| Crystal | Case | Theory | Remark | ΔE$_{rem}$ (minimum over sites found, any ligands supplied by the surface) [eV] |
|---|---|---|---|---|
| Si(100)-(2×1), with one H on each dimer atom, after adsorbing 5.1 HF per nm² | removal of one surface atom as SiF2(g), 1.18 nm² cell | RPBE//r²SCAN+rVV10 | not checked against measurements; a rebuilt layer, which a real surface needn't reach; an upper bound | 1.52 |